formula  system  theory  remark  zero-point correction to the reaction energy (to the separated products) [eV]
(111) surface of germanium with every outermost atom terminated by a single hydrogen atom  etch step (*Ge)GeH3 → *GeH + GeH2(g) (GeH2 leaving; once the site has reacted with 2 H2), lateral cell size: 1.25 nm²  r2SCAN+rVV10  may include the relief of strain in an etched pit  -0.15